Simulation summary

SiO2 [#9] (+1.5% shear strain between [010] and [001]) was studied in GGA-PBEsol, where its mean electron effective mass equals 0.56 m_e. When SiO2 (amorphous) is measured, the electron mass is 0.5 m_e (film, tunnelling effective mass, thermally grown thin oxide, Fowler-Nordheim tunnelling).
Within SCAN, KHSO3 [#2] is found to have a mean electron effective mass of 1.52 m_e.
Within r²SCAN+D3(BJ), Hf3ZrS8 [#166] (+3.6% uniaxial strain along [1-100], other dimensions held) is found to have a mean electron effective mass of 0.51 m_e.
Li2CaPH [#63] (on the lattice of Li2SrPH) was studied in GGA-PBEsol, where its mean electron effective mass equals 1.03 m_e.
Within EV93, Li2YScTe4 [#74] is found to have a mean electron effective mass of 0.47 m_e.
CaIrO3-type MgGeO3 (+1% biaxial strain in the (001) plane, other dimensions held) was studied in r²SCAN, where its mean electron effective mass equals 0.30 m_e.
tetragonal β-Bi2O3 (+1% biaxial strain in the (001) plane, other dimensions held) was studied in r²SCAN, where its mean electron effective mass equals 0.36 m_e.
Within rVV10, C5H5NO [#92] (at 2 GPa) (remark: doubtful) is found to have a mean electron effective mass of 2.65 m_e.
ZnSn3O4 [#107] was studied in r²SCAN+D3(BJ), where its mean electron effective mass equals 0.33 m_e.
KLaSn2O6 [#123] was studied in GGA-PBEsol, where its mean electron effective mass equals 0.21 m_e.
Within GGA-PBEsol, Y3NbO7 [#62] (remark: doubtful) is found to have a mean electron effective mass of 2.23 m_e.
AuGaCl4 [P-1] (on the lattice of HgGaCl4) was studied in rev-vdW-DF2, where its mean electron effective mass equals 0.79 m_e.
K2Fe2AlGaH12 [#5] was studied in GGA-PBEsol, where its mean electron effective mass equals 1.32 m_e.
Within DFT-LDA, NaHCl2 [#58] (+1.5% uniaxial strain along [010]) is found to have a mean electron effective mass of 0.41 m_e.
Ag4Zn2SiGeSe4Te4 [C2] was studied in HSE, where its mean electron effective mass equals 0.14 m_e.
cinnabar (HgS) (at 1.5 GPa) was studied in TPSS, where its mean electron effective mass equals 0.66 m_e. As measured, HgS (β, F-43m) at ambient pressure has an electron mass of 0.028 m_e.
Within GGA-PBEsol, RbCl2 [#139] (+1.5% biaxial strain in the (110) plane) is found to have a mean electron effective mass of 1.24 m_e.
Within rVV10, C6H10Cl4N4Pt [#2] (at 1 GPa) is found to have a mean electron effective mass of 2.46 m_e.
WS2 [P-6m2] (-0.75% biaxial strain in the (0001) plane) was studied in HSE06+D3, where its mean electron effective mass equals 0.51 m_e.
Within r²SCAN, CaPb2Te3 [#71] (on the lattice of CaSn2Te3) is found to have a mean electron effective mass of 0.16 m_e.
Within GGA-PBEsol, BaBi2HfO6 [#146] is found to have a mean electron effective mass of 0.86 m_e.
HfTi3O8 [Immm] (+1.6% uniaxial strain along [100], other dimensions held) was studied in r²SCAN+D3(BJ)-ATM (remark: doubtful), where its mean electron effective mass equals 1.11 m_e.
Within HSE, Nb2Ir2GaBi [#122] (remark: doubtful) is found to have a mean electron effective mass of 0.28 m_e.
Sc3Ga2N5 [#119] was studied in r²SCAN, where its mean electron effective mass equals 0.85 m_e.
Mg2HgZnTe4 [#156] was studied in WC, where its mean electron effective mass equals 0.07 m_e.
Hg2Zn5S5Se2 [#160] was studied in GGA-PBEsol, where its mean electron effective mass equals 0.09 m_e.
Within r²SCAN+D3(BJ), AsGaO3 [P4mm] is found to have a mean electron effective mass of 0.32 m_e.
Within LAK, ZnSe [#166] is found to have a mean electron effective mass of 0.23 m_e. Measurements on ZnSe (F-43m) find an electron mass of 0.16 m_e (298 K, density-of-states).
KAuS2O8 [#2] was studied in DFT-LDA (remark: doubtful), where its mean electron effective mass equals 4.92 m_e.
C22H24S2 [#2] (at 1.5 GPa) was studied in HSE06+D3 (remark: doubtful), where its mean electron effective mass equals 4.45 m_e.
Cd2ZnSSe2 [#36] (+2.4% uniaxial strain along [100]) was studied in vdW-DF-cx, where its mean electron effective mass equals 0.09 m_e.
CdSn3S3Te [R3m] was studied in N12, where its mean electron effective mass equals 0.74 m_e.